First-principles data

Task: estimate the HSE06-D3(BJ)//r²SCAN+rVV10 result for the reaction GeH3CH3(g) → GeH2CH3* + H* (dissociative adsorption) at the two atoms of one dimer (bare Ge and bare Ge) on H/Ge(001)-(2×1), H-covered everywhere but the reaction site (A = 2.56 nm² per surface cell) (remark: not checked against measurements).
Answer: E_ads before reaction (negative = bound) -0.65 eV and energy of reaction, from isolated reactants to product -2.00 eV

Task: estimate the r²SCAN ΔSCF on HSE06 geometries result for a Si atom (bonded to 4 O at 1.60 to 1.63 Å; 3.9 Å from the defect's centre; 1.7 Å into the amorphous SiO2 from the SiO2/HfO2 interface nearest the channel's upper face) at interstitial O (charge 0; 1.1 Å into the amorphous SiO2 from the Si/SiO2 interface at the channel's upper face) in a stack of HfO2/SiO2 on Si(001) (remark: atoms' shifts narrowly missed their lab check; one small model of the interface; atoms move off their sites; the frozen core made Si's shifts 12% too large in test molecules; includes this model's interface dipole).
Answer: silicon 2p core-electron binding energy relative to its average inside the Si with the defect absent 3.42 eV

Q: What does DFT (r2SCAN) give for substitutional Ru on an W site at the coincidence interface between tetragonal WSi2(110) and Si-terminated cubic 3C-SiC(111) (one impurity atom per 0.71 nm², near-coincidence match of 4:9 surface cells, in-plane rotation 0.2°, misfit accommodated by straining SiC -1.7% and -2.5%) (remark: this method missed its lab check; an idealized interface, with no sites tried inside the SiC)?
A: The change in Griffith work of interfacial separation per solute atom (Rice-Wang, negative if embrittling), solute on the WSi2 fracture surface is -0.02 eV and the areal change in work of separation caused by the solute (negative if embrittling), solute on the WSi2 fracture surface is 0.00 J m⁻².

Q: What does ωB97M-V/SMD//B3LYP-D4 give for the aqueous oxidation of the Ga-As bond of Ga(OH)2(H2O)-AsH2 (a cluster model of GaAs) by H2O2 (6 further explicit waters, etchant at 1 mol/L, multistep oxidation) (remark: this method missed its lab check; probably too high, as this functional overestimates saddles with a long O-O bond; includes the metal's uptake of water; the metal may hold too few waters)?
A: The relative free energy ΔG of transition state 2 (H transfer accompanying As–O formation and rupture of Ga–As and O–O) at 25 °C with the separated reactants taken as zero is 108.1 kJ/mol.

Task: estimate the RPBE on r²SCAN geometries result for a Ti atom occupying a Hf lattice site (Ti_Hf) in HfC (hafnium(IV) carbide) [No. 225] (remark: not checked against measurements).
Answer: defect formation energy of dissolved Ti, chemical potentials fixed by bulk Ti and bulk Hf 0.56 eV

Task: estimate the DFT (PBEsol) result for a supported Mn3 cluster on low-cristobalite SiO2(101) covered with OSiMe3 at 2.4 groups/nm² and OH at 2.4 groups/nm² (most stable structure located, not reacted with the substrate) (remark: the same calculation in r2SCAN+rVV10 missed its lab check; may include a change of the surface itself; an atom lies within the surface; rests on an intact structure that is metastable against reacting with the surface; its magnetic state differs between methods).
Answer: per-atom atomization energy of the supported cluster, to free atoms and the bare surface 1.22 eV

Q: What does transition-state theory with Eckart tunneling on PW6B95-D3(BJ)//ωB97X-D3(BJ) give for the reaction of V(N(CH3)2)4 with Si2H6 in the gas phase to give VH(N(CH3)2)3 and CH3N(CH3)SiH2SiH3 (remark: not checked against measurements)?
A: The log10 of the bimolecular rate constant in cm³/(molecule·s) at 100 °C (high-pressure limit) is -21.7, the log10 of the bimolecular rate constant in cm³/(molecule·s) at 200 °C (high-pressure limit) is -20.4, the log10 of the bimolecular rate constant in cm³/(molecule·s) at 300 °C (high-pressure limit) is -19.5 and the log10 of the bimolecular rate constant in cm³/(molecule·s) at 400 °C (high-pressure limit) is -18.9.

Q: What does optB88-vdW//rev-vdW-DF2 give for a CH3O adlayer on the Al/Cu-terminated (001) surface of η2-CuAl (axis setting b < c < a) (in-plane cell area 1.23 nm²) (remark: not checked against measurements; the surface itself rearranges; at best metastable in rev-vdW-DF2; may be far too high, as forms that rebuild the surface were set aside)?
A: The mean formation energy per adsorbate at 8.1 per nm², referenced to CH4(g), H2O(g) and H2(g) is -0.38 eV.

Q: What does hybrid DFT (HSE06) give for a Rh atom occupying an Al lattice site (Rh_Al) in ordered In0.5Al0.5P [No. 115] (chemical potentials referenced to the elemental phases) (remark: a lower state may be missing; a hybrid suits this metal reservoir poorly; not checked against measurements)?
A: The defect formation energy at the valence band maximum (q = +1) is 1.52 eV and the defect formation energy at the valence band maximum (q = 0) is 1.96 eV.

Q: What does hybrid DFT (HSE06) give for a C atom occupying an O lattice site (C_O) in bixbyite indium sesquioxide [No. 206] (net spin moment: 0 μB for charge +6, 1 μB for charge +5) (remark: it has rearranged away from the named sites; one charge is never the lowest (negative U); an unsure charge correction; the host also self-traps holes; from an extrapolated curve; such barriers missed their lab check, and real ones can be far lower)?
A: The hole capture barrier from Marcus theory (initial charge state +5) is 0.40 eV.

Task: estimate the r²SCAN+rVV10 result for centrosymmetric orthorhombic (Pbcn) HfO2 with Sc dopants on 6.25% of the metal sites and dopant-compensating vacancies on 1.56% of the O sites (epitaxial constraint: polar phase (001), biaxial strain -2%, orientation of lowest energy for this phase, 1 SQS, Hf30Sc2O63).
Answer: CN_eff(Sc) 5.4, mean bond length around Sc 2.074 Å, CN_eff(Hf) 5.7, mean bond length around Hf 2.071 Å, CN_eff(O) 2.9 and mean bond length around O 2.072 Å

Task: estimate the B2GP-PLYP-D3(BJ)//ωB97X-D3(BJ) result for the gas-phase dissociative electron attachment e⁻ + Sc(OH)(OiPr)2 → Sc(OH)(OiPr)⁻ + OiPr (remark: not checked against measurements).
Answer: thermodynamic threshold (T = 0 K) 4.42 eV